At the r2SCAN+rVV10 level, a metal-ferroelectric-metal stack of (001)-oriented P4mm PbTiO3 and Cr(001) electrodes at zero bias (17 cation planes thick, ending in PbO, bcc Cr strained to fit the film, abrupt single-domain model, planes counted from the interface that the polarization points away from) (remark: not checked against measurements) shows an out-of-plane polar displacement of cations relative to anions in cation layer 7 of 0.48 Å, an out-of-plane polar displacement of cations relative to anions in cation layer 8 of 0.35 Å, an out-of-plane polar displacement of cations relative to anions in cation layer 9 of 0.48 Å, an out-of-plane polar displacement of cations relative to anions in cation layer 10 of 0.34 Å, an out-of-plane polar displacement of cations relative to anions in cation layer 11 of 0.48 Å and an out-of-plane polar displacement of cations relative to anions in cation layer 12 of 0.34 Å.
At the r2SCAN+rVV10 level, ferroelectric orthorhombic (Pca2_1) HfO2(001) sandwiched between short-circuited Co-terminated CoSi2(001) electrodes (8 cation planes thick, fluorite-type CoSi2 strained to fit the film, abrupt single-domain model, polarization counted from cubic fluorite, at the interface that the polarization points toward) (remark: not checked against measurements; the electrode is strained by up to 5.6%) shows an areal density of contacts between oxygen in the film and cobalt in the electrode of 7.6 per nm², a minimum distance between O in the film and Co in the electrode of 1.91 Å, a mean contact distance between the film's oxygen and the electrode's cobalt atoms of 1.91 Å, an areal density of contacts between hafnium in the film and cobalt in the electrode of 30.6 per nm², a minimum distance between Hf in the film and Co in the electrode of 2.89 Å and a mean contact distance between the film's hafnium and the electrode's cobalt atoms of 3.12 Å.
At the HSE06 on r2SCAN geometries level, an O atom (bonded to 2 Ga and 1 Zn at 1.80 to 1.96 Å) in amorphous Ga-Zn oxide (Ga:Zn = 1:5) (defect-free, quenched sample 1) (remark: such values missed their lab check; a learned potential made the glass) shows a ¹⁷O quadrupolar coupling constant C_Q of 5.59 MHz.
At the HSE06 hybrid DFT level, a nearest-neighbor C_O–Ti_Hf pair in ferroelectric orthorhombic HfO2 (global-minimum configuration found for each charge state) (remark: not checked against measurements) shows a variation in defect formation energy with Fermi level at the top of the valence band, charge state +2, isotropic volume change of -1.5% of -7 meV, a variation in defect formation energy with Fermi level at the top of the valence band, charge state +2, isotropic volume change of +1.5% of -11 meV, a ΔE_form (-2% biaxial strain, (001) plane, q = +2, E_F at VBM) of -10 meV, a ΔE_form (+2% biaxial strain, (001) plane, q = +2, E_F at VBM) of -50 meV, a formation energy change ΔE_form at the VBM for defect charge +2 (uniaxial stress ∥ [100], -1% strain) of -14 meV and a formation energy change ΔE_form at the VBM for defect charge +2 (uniaxial stress ∥ [100], +1% strain) of 8 meV.
At the transition-state theory on CCSD(T)//PBE0-D3(BJ) with Lindemann falloff level, the gas-phase reaction CF3CHCHC(CF3)O → CF2CCHC(CF3)O + HF (remark: the same calculation in ωB97M-V missed its lab check on main-group rates) shows a lg(k/s⁻¹) at 300 °C in 100 Pa of N2 of -16.6.
According to PBE0-D3(BJ)/SMD//B3LYP-D4, HF2⁻-induced silicon–oxygen bond cleavage in Si(OH)3–OB(OH)3⁻ (a molecular model of borosilicate glass) in aqueous medium (associative alternative to the lowest reaction path identified, at 1 M etchant with 3 more explicit waters) (remark: this method missed its lab check; continuum solvation is poor at so high a charge) has an activation free energy at 25 °C (largest rise from the reactants or any earlier minimum) of 66.1 kJ mol⁻¹.
According to CCSD(T)//ωB97X-D3(BJ), the gas-phase reaction Al(CH3)3 + cyclo[NHSiH2NHSiH2] → Al(cyclo[NSiH2NHSiH2])(CH3)2 + CH4 (second reactant: a molecular model of a silazane ring of two Si; surface modeled: silicon nitride) (remark: not checked against measurements; a structure keeps a stray imaginary mode) has an enthalpic barrier at 298 K from infinitely separated reactants along the singlet reaction path of 6.0 kJ mol⁻¹.
According to RPBE, iridium cluster containing 4 atoms, supported on cobalt(0001) (not reacted with the substrate) (remark: the same calculation in r2SCAN+rVV10 missed its lab check; a larger cell may hold a lower, longer shape; rests on an intact structure that is metastable against reacting with the surface) has an energy of the heaped or upright form less the flat-lying form of 1.30 eV.